CCSD(T)//PBE0-D3(BJ) run on gas-phase reaction BMe2(O2CH) → BHMe2 + CO2 (remark: not checked against measurements) finished: ΔH^‡(298 K), single step = 147.5 kJ/mol
ωB97M(2)//PBE0-D3(BJ) run on gas-phase reaction SnMe3(iBu) → SnHMe3 + Me2C=CH2 (remark: not checked against measurements) finished: ΔH^‡(298 K), single step = 299.7 kJ/mol
PW6B95-D3(BJ)//ωB97X-D3(BJ) run on the gas-phase reaction CH3C(O)OH + SiF(OSiH3)3 → HF + Si(OSiH3)3(OC(O)(CH3)), second reactant: a molecular model of a fluoride; surface modeled: silica (remark: not checked against measurements) finished: ΔH‡(298 K) relative to separated reactants on the singlet surface = 49.0 kJ/mol
CCSD(T)//PBE0-D3(BJ) run on gas-phase reaction TeH(NMe2) → Te + HNMe2 (remark: not checked against measurements; the products need a change of spin) finished: ΔH^‡(298 K), single step = 131.6 kJ/mol
PBE0-D3(BJ)//ωB97X-D3(BJ) run on the gas-phase reaction WF6 + Si(OH)(CH3)(OSiH3)2 → W(OSi(CH3)(OSiH3)2)F5 + HF, second reactant: a molecular model of a silanol beside a methyl; surface modeled: a low-k organosilicate (remark: not checked against measurements) finished: ΔH‡(298 K) relative to separated reactants on the singlet surface = 46.9 kJ/mol
r2SCAN-D4//ωB97X-D3(BJ) run on gas-phase reaction WF6 + cyclo[OSiH2OSiH2] → W(OSiH2OSiH2F)F5, second reactant: a molecular model of a siloxane ring of two Si; surface modeled: silica (remark: not checked against measurements) finished: ΔH‡(298 K) relative to separated reactants on the singlet surface = -6.5 kJ/mol
ωB97M(2)//PBE0-D3(BJ) run on gas-phase reaction Cu(dmap)2 + H2O → Cu(OH)(dmap) + Hdmap, dmap: 1-dimethylamino-2-propoxo (remark: not checked against measurements; the saddle lies below the separated products; the barrier from the reactants' complex may be much higher) finished: Δ‡H (one step, 298 K, from separated reactants) = 8.5 kJ/mol
rev-vdW-DF2//PBE0-D3(BJ) run on gas-phase reaction Ta((CH3)3CN)(N(CH3)2)3 → Ta((CH3)3CN)(CH3NCH2)(N(CH3)2) + HN(CH3)2 (remark: the same calculation in ωB97M-V missed its lab check on main-group barriers; the saddle lies below the separated products) finished: ΔH‡_298 (single step) = 141.9 kJ/mol
PW6B95-D3(BJ)//ωB97X-D3(BJ) (ωB97X-V for some structures) run on gas-phase reaction MoOCl4 + cyclo[CH2SiH2CH2SiH2] → MoO(CH2SiH2CH2SiH2Cl)Cl3, second reactant: a molecular model of a carbosilane ring of two Si; surface modeled: a low-k organosilicate (remark: not checked against measurements) finished: ΔH‡(298 K) relative to separated reactants on the singlet surface = 97.1 kJ/mol
PBE0-D3(BJ) run on the gas-phase reaction Sr(NMe2)2 → SrH(NMe2) + MeN=CH2 (remark: not checked against measurements; the saddle lies below the separated products) finished: ΔH^‡(298 K), single step = 101.2 kJ/mol, S_TS − S_reactants at 298 K and 1 bar, single step = 4 J/(mol K)
PBE0-D3(BJ)//ωB97X-D3(BJ) run on reaction BCl3(g) + SiH2Cl2(g) → BCl2SiHCl2(g) + HCl(g) (remark: not checked against measurements) finished: ΔH‡(298 K) relative to separated reactants on the singlet surface = 158.8 kJ/mol
ωB97M-V//ωB97X-D3(BJ) (ωB97X-V for some structures) run on gas-phase oxygen atom transfer reaction Ru(C6H6) + N2O → RuO(C6H6) + N2 (remark: this method missed its lab check on activation energies) finished: ΔH‡(298 K) relative to separated reactants on the singlet surface = -3.1 kJ/mol